DFT results

formula & symmetry & case & method & remark & result \\
\hline
bare Ni(111) & - & ordered monolayer of the thiol C11H24OS (R-SH → RS* + ½ H2, R = 11-hydroxyundecyl), 5.5 molecules per nm², 2 per cell & rev-vdW-DF2 & this kind of calculation missed its lab check; such changes were mostly too negative & work function difference (coated minus uncoated) -2.03 eV \\
monoclinic zirconium(IV) oxide & - & Sc-F pair (Sc_Zr–F_O), charge +1, spin 1/2, on the O site with 3 Zr at a mean 2.09 Å, about C1 symmetry, nucleus: Zr with 7 O at 2.05 to 2.24 Å, 2.19 Å from the atom with the most spin & HSE06 & - & ⁹¹Zr quadrupole coupling constant CQ -26.2 MHz; quadrupole asymmetry parameter 0.13; local spin population from Voronoi analysis -0.013 electrons; integrated s spin density inside the atomic PAW sphere -0.003 electrons; p-orbital spin population in the atom's PAW sphere -0.001 electrons; d contribution to the site's PAW-sphere spin magnetisation -0.010 electrons \\
bare GaN(10-10) surface & - & ordered monolayer of the phosphonic acid C6H6F9O3P (R-PO(OH)2 → RPO3H* + H*, R = 1H,1H,2H,2H-perfluorohexyl, H* on a surface anion), molecular coverage 3.04 nm⁻², 1 per periodic cell & rev-vdW-DF2 & not checked against measurements; protons moved, so the layer isn't quite the equation's product & average reaction energy per adsorbate (uncoated surface and gas as reference, negative = favourable) -5.58 eV; energy change per unit area on reaction of the gas with the uncoated surface (negative if energy is released) -17.0 eV/nm² \\
cubic AlOs & Pm-3m & Fe diffusion via vacancies, at an Os lattice site with a paired Os vacancy, rich limits bounded by the pure elements or by spontaneously forming vacancies, no competing compounds included & optB86b-vdW on r2SCAN geometries & the same calculation in r2SCAN missed its lab check; an upper bound; diffusion in real samples may be far faster & Os-rich activation energy for diffusion via equilibrium vacancies 3.96 eV; Al-rich activation energy for diffusion via equilibrium vacancies 3.22 eV \\
amorphous Ga-Zn-O with Ga:Zn = 1:2 & - & O atom (bonded to 1 Ga and 3 Zn at 1.90 to 2.19 Å), melt-quench model no. 3, without defects & LAK on r2SCAN geometries & such values missed their lab check; a learned potential made the glass & ¹⁷O QCC (C_Q) 2.80 MHz \\
gas-phase proton-transfer reaction HfI₄ + CH₃CH₂OH → Hf(CH₃CH₂O)I₃ + HI & - & - & ωB97M-V//ωB97X-D3(BJ) & this method missed its lab check on transition metals' reaction enthalpies & heat of reaction ΔH at 298 K -34.3 kJ/mol; ΔrG(100 °C, 1 bar) -35.2 kJ/mol; ΔrG(200 °C, 1 bar) -35.2 kJ/mol; ΔrG(300 °C, 1 bar) -35.2 kJ/mol; ΔrG(400 °C, 1 bar) -35.2 kJ/mol \\
amorphous indium gallium zinc oxide with an atomic ratio of In:Ga:Zn = 1:3:6 & - & Zn atom (bonded to 5 O at 2.03 to 2.24 Å), melt-quench model no. 7, without defects & LAK on r2SCAN geometries & such values missed their lab check; a learned potential made the glass & ⁶⁷Zn C_Q 18.2 MHz \\
orthorhombic dinickel silicide & Pnma & P hopping between interstitial positions, P on the Si site with that atom kicked out in the ground state, along the fastest diffusion direction, [010] & r2SCAN+rVV10 + harmonic transition-state theory on rescaled r2SCAN geometries and vibrations & not checked against measurements; the lowest interstitial has a host atom off its site, which may take a high barrier to reach; in the undisturbed crystal it would dissolve less, bind to vacancies more strongly and perhaps move faster; the small cell strains the saddle, raising its energy; most of the impurity would be trapped at vacancies, so a measured diffusivity would be lower; reaching this path from the most stable site may cost more & log10 of the diffusion coefficient in m²/s at 100 °C -18.2; log10 of the diffusion coefficient in m²/s at 400 °C -12.8; log10 of the diffusion coefficient in m²/s at 800 °C -10.3; diffusion activation energy Q (from the slope of the Arrhenius plot at 400 °C) 0.90 eV; base-10 logarithm of the Arrhenius prefactor for diffusion in m²/s at 400 °C -6.1 \\
amorphous indium gallium zinc oxide with an atomic ratio of In:Ga:Zn = 5:1:3 & - & In atom (bonded to 5 O and 1 H; to 6 O without the defect; 2.08 Å from the defect) at an O vacancy holding two H (charge +2; as one H on metal and a hydroxyl; the missing O was bonded to 2 In, 1 Ga and 1 Zn; nearest metals In at 2.2 Å, Zn at 2.2 Å, In at 2.3 Å, Ga at 2.3 Å and In at 3.4 Å) & r2SCAN & such values missed their lab check, which had only other elements; a learned potential made the glass & ¹¹⁵In quadrupolar coupling constant C_Q 226 MHz; η (EFG) 0.69 \\
clean 2×1-reconstructed Si(001) surface & - & band of the symmetric B-H stretch of BH2 bonded to Si and Sn (one mode per cell) at the reacting site after the step BH3(g) → BH2* + H* (at the two atoms of one dimer (bare Si and bare Sn)), supercell cross-section 2.4 nm² & r2SCAN+rVV10 & not checked against measurements; the product may have lower forms & IR intensity per cell with the field normal to the surface 18 km/mol \\
amorphous Ga-Zn-O with Ga:Zn = 2:1 & - & O atom (bonded to 3 Ga; to 2 Ga and 1 Zn without the defect; 1.93 Å from the defect) at an O vacancy (charge 0; the missing O was bonded to 3 Ga; nearest metals Ga at 1.5 Å, Ga at 1.9 Å, Ga at 2.2 Å, Ga at 3.1 Å and Zn at 3.4 Å) & r2SCAN & such values missed their lab check; a learned potential made the glass; includes a lasting rearrangement of the glass & ¹⁷O QCC (C_Q) 5.44 MHz; η (EFG) 0.66 \\
Ta-O bond breaking by H2O, with assistance from NH₃, in the water-solvated TaO(OH)₂-OTaO(OH)₂ cluster model of Ta₂O₅ & - & hydrolytic pathway, 1 M etchant, 3 added explicit waters & ωB97M-V/C-PCM//B3LYP-D4 & this method missed its lab check; rough, as its top isn't a saddle; the metal has fewer neighbors than in many solids, so may react far more easily than its film; the metal may hold too few waters; ωB97M-V's barriers on metals are below measured ones; forms with a further bridge, which can be much lower, were left out & ΔG‡ at 25 °C (maximum rise in G from the reactants or any prior minimum) 84.1 kJ/mol; log10 of the reaction rate per bond in 1/s from the Eyring equation at 25 °C with 1 M etchant -1.9 \\